Formula & Space group & Case & Functional & Remark & Result \\
\hline
m-HfO2 & - & Na_Hf center, charge -2, spin 1/2, about C1 symmetry, nucleus: O with 2 Hf at 2.04 to 2.10 Å, 1 O at 2.15 Å and 1 Na at 2.36 Å, with the most spin & DD-PBE0 on HSE06 geometries & this charge is never the stable one & ¹⁷O A_iso -35.8 MHz; ¹⁷O axial hyperfine parameter b with A∥ = a + 2b -109 MHz; ¹⁷O nuclear quadrupole coupling e²Qq/h -11.8 MHz; Voronoi spin population of the atom 0.690 electrons \\
alpha-quartz SiO2 & P3221 & Ge_Si-N_O associate, charge +1, spin 1, about C1 symmetry, nucleus: O with 2 Si at 1.58 to 1.64 Å, 2.6 Å from the atom with the most spin & DD-PBE0 on HSE06 geometries & - & ¹⁷O A_iso -7.13 MHz; ¹⁷O axial hyperfine parameter b with A∥ = a + 2b -4.54 MHz; ¹⁷O nuclear quadrupole coupling e²Qq/h -5.22 MHz; Voronoi spin population of the atom 0.049 electrons \\
InGaZnO4 & P2/m & Si_Ga-O_i associate, Ga and Zn ordered in rows, charge 0, spin 1/2, about C1 symmetry, nucleus: O with 2 Ga at 1.82 to 2.11 Å and 2 Zn at 1.98 to 2.00 Å, 2.53 Å from the atom with the most spin & r2SCAN on HSE06 geometries & this charge is never the stable one; in a test radical the isotropic part was over 25% off the all-electron value & ¹⁷O A_iso -13.8 MHz; ¹⁷O axial hyperfine parameter b with A∥ = a + 2b -3.81 MHz \\
alpha-Al2O3 & R-3c & Fe on Al's site, charge +2, spin 3/2, about C3 symmetry, nucleus: O with 4 Al at 1.84 to 2.00 Å, 3.48 Å from the atom with the most spin, mean of 3 alike & HSE06 & - & ¹⁷O A_iso -0.68 MHz; ¹⁷O axial hyperfine parameter b with A∥ = a + 2b -0.65 MHz; ¹⁷O nuclear quadrupole coupling e²Qq/h 2.22 MHz; asymmetry parameter η 0.59; Voronoi spin population of the atom 0.006 electrons; p-orbital spin population in the atom's PAW sphere 0.006 electrons \\
rutile TiO2 & - & H_i center, charge 0, spin 1/2, about C1 symmetry, nucleus: O with 3 Ti at 1.88 to 1.98 Å, 1.98 Å from the atom with the most spin & DD-PBE0 on HSE06 geometries & - & ¹⁷O A_iso 6.41 MHz; ¹⁷O axial hyperfine parameter b with A∥ = a + 2b -3.45 MHz; ¹⁷O nuclear quadrupole coupling e²Qq/h 1.07 MHz; Voronoi spin population of the atom 0.018 electrons \\
monoclinic ZrO2 & P21/c & Ti on Zr's site, charge +2, spin 1, about C1 symmetry, nucleus: O with 3 Zr at 2.02 to 2.24 Å, 2.73 Å from the atom with the most spin & HSE06 & a lower, rearranged state exists & ¹⁷O A_iso -6.21 MHz; ¹⁷O axial hyperfine parameter b with A∥ = a + 2b 2.98 MHz; ¹⁷O nuclear quadrupole coupling e²Qq/h -0.85 MHz; asymmetry parameter η 0.82; Voronoi spin population of the atom 0.064 electrons; local s-channel spin population (PAW-sphere projection) 0.002 electrons \\
rutile SnO2 & - & Ga_Sn center, charge 0, spin 1/2, about C2v symmetry, nucleus: O with 2 Sn at 2.19 Å and 1 Ga at 2.20 Å, with the most spin & DD-PBE0 on HSE06 geometries & - & ¹⁷O A_iso -50.1 MHz; ¹⁷O axial hyperfine parameter b with A∥ = a + 2b -131 MHz; ¹⁷O nuclear quadrupole coupling e²Qq/h -13.1 MHz; Voronoi spin population of the atom 0.894 electrons \\
bixbyite In2O3 & Ia-3 & F on O's site next to interstitial F, charge +1, spin 1/2, about C1 symmetry, nucleus: O with 4 In at 2.09 to 2.45 Å and 1 F at 2.39 Å, with the most spin & r2SCAN on HSE06 geometries & in a test radical the isotropic part was over 25% off the all-electron value & ¹⁷O A_iso -51.7 MHz; ¹⁷O axial hyperfine parameter b with A∥ = a + 2b -67.4 MHz \\